Calculated properties

| Formula | Case | Functional | Remark | Result |
|---|---|---|---|---|
| amorphous In-Ga-Zn-O (In:Ga:Zn = 2:1:2) | O atom (bonded to 3 In and 1 Zn; 2.92 Å from the defect) at an O vacancy holding one H (charge -1; as H on metal; the missing O was bonded to 2 Ga and 1 Zn; nearest metals Zn at 1.7 Å, Ga at 1.8 Å, Ga at 2.6 Å, Zn at 2.9 Å and In at 3.2 Å) | r²SCAN | such values missed their lab check; a learned potential made the glass; it may ionize in a larger cell; metals trap two of the electrons, and in HSE06 such forms are almost never as stable as charge +1; includes a lasting rearrangement of the glass | quadrupole coupling C_Q of ¹⁷O 4.20 MHz; field-gradient asymmetry η 0.32 |
| Sc + Tl system (two neutral atoms in free space) | lowest-lying electronic state obtained | scalar-relativistic r2SCAN | - | highest occupied orbital energy (0.3 Å apart) -5.07 eV; highest occupied orbital energy (0.35 Å apart) -4.85 eV; highest occupied orbital energy (0.4 Å apart) -3.28 eV; highest occupied orbital energy (0.45 Å apart) -3.05 eV; highest occupied orbital energy (0.5 Å apart) -3.10 eV; highest occupied orbital energy (0.6 Å apart) -3.59 eV |
| zinc-blende GaSb | migration of the H interstitial, path: the lowest for long-range travel, charge +1 | HSE06 | a rival form or path lies close; not checked against measurements | migration volume (positive if pressure raises the barrier) -5.3 Å³; slope of the migration barrier with tensile biaxial strain in the (001) plane (minimum over orientations) -3 meV/%; slope of the migration barrier with tensile biaxial strain in the (001) plane (maximum over orientations) 32 meV/%; slope of the migration barrier with tensile strain under uniaxial stress along [110] (minimum over orientations) -7 meV/%; slope of the migration barrier with tensile strain under uniaxial stress along [110] (maximum over orientations) 16 meV/% |
| one Pd atom on free-standing graphene with a four-atom hole (one C and its three neighbours) whose 6 rim atoms each carry one H | where it lands | r2SCAN+rVV10 | this method missed its lab check | distance from the sheet's mid-plane 0.85 Å |
| the reaction AlH2(Cp)* → AlH2* + (Cp)* on Al-terminated Al3Ti(110) | - | optB88-vdW//rev-vdW-DF2 | this method puts whole depositions too far uphill | reaction energy (each species adsorbed separately) 0.47 eV |
| gas-phase reaction ReCp(C2H4)(CO)2 → ReCp(C2H4)(CO) + CO | - | ωB97M-V//PBE0-D3(BJ) | not checked against measurements | bond dissociation enthalpy at 298 K 233.7 kJ/mol; Gibbs energy of reaction at 298 K and 1 bar 186 kJ/mol; Gibbs energy of reaction at 500 K and 1 bar 153 kJ/mol; Gibbs energy of reaction at 700 K and 1 bar 121 kJ/mol |
| the gas-phase dissociative ionization e⁻ + MgCl(NH2) → Mg(NH2) + Cl⁺ + 2 e⁻ | - | PBE0-D3(BJ)//ωB97X-D3(BJ) | not checked against measurements | thermochemical threshold energy at 0 K 17.69 eV |
| a free-standing (-101) film of 8 cation layers cut from monoclinic (P21/c) Hf0.5Zr0.5O2 | Hf and Zr in alternate planes, with 5 H2O taken up on each face per 35 Å² cell | r2SCAN+rVV10 | the same calculation in HSE06 missed its lab check; some molecules are loosely bound and turn easily; sensitive to the arrangement of H; the k-mesh can miss a band edge | ionisation energy (from the bulk band edge, mean of both faces) 6.28 eV |